DFT results

formula, space group, system, functional, remark, calculated E_gap [eV], experiment
hafnia, Pmn2_1, +1.12% [100]/[010] shear strain, DFT-HSE06, "doubtful: the k-points may have missed a band edge, or a crossing of bands", 5.48, "HfO2 (phase not stated): band gap 5.6 eV (approximate, gate dielectric)"
Mg4MnSTe4, I-4, -, rVV10+SOC, -, 1.27, -